Computed values

Q: What does transition-state theory on r2SCAN+rVV10 give for dichlorobis(cyclopentadienyl)hafnium adsorbed on methylated amorphous SiO2 (a model of SiOCH), with 2.8 Si-CH3 and 1.4 OH per nm² (1.45 nm² cell, gas at 10 Pa) (remark: not checked against measurements; one patch of a glass that a learned potential made; the slab may have a lower form)?
A: The log10 of the equilibrium fractional coverage of the molecular (non-dissociated) precursor state at 250 °C, ignoring its reactions is -6.6.

Q: What does transition-state theory on rev-vdW-DF2//r2SCAN+rVV10 give for tricarbonyl(trimethylenemethane)ruthenium adsorbed on a full inhibitor layer of methanesulfonic acid (bound by MeSO3H → CH3SO3* + ½ H2; 5.4 per nm²), less one molecule per cell, on clean (111) surface of copper (1.48 nm² supercell, gas pressure 10 Pa) (remark: not checked against measurements; the reference layer relaxed to a lower form; with estimated vibrations)?
A: The log10 of the equilibrium fractional coverage of the molecular (non-dissociated) precursor state at 250 °C, ignoring its reactions is -10.2.